Simulation summary

compound, case, functional, remark, quadrupole coupling C_Q of ¹¹⁵In [MHz]
amorphous InGaZnO4 (cooled at 270 K/ps), "In atom (bonded to 5 O at 2.10 to 2.17 Å), defect-free, quenched sample 1", HSE06 on r2SCAN geometries, "such values missed their lab check, which had only other elements; a learned potential made the glass; the sign means little, as η is near 1", -151